Simulation summary

crystal & system & functional & remark & ¹¹⁵In quadrupolar coupling constant C_Q [MHz] & EFG asymmetry parameter η \\
\hline
amorphous In-Ga-O with In:Ga = 2:1 & In atom (bonded to 5 O; 2.59 Å from the defect) at an O vacancy holding one H (charge -1; as H on metal; the missing O was bonded to 2 In and 1 Ga; nearest metals In at 1.6 Å, Ga at 1.8 Å, In at 2.2 Å, In at 3.5 Å and In at 3.5 Å) & DFT-r2SCAN & such values missed their lab check, which had only other elements; a learned potential made the glass; it may ionize in a larger cell; metals trap two of the electrons, and in HSE06 such forms are almost never as stable as charge +1 & -292 & 0.61 \\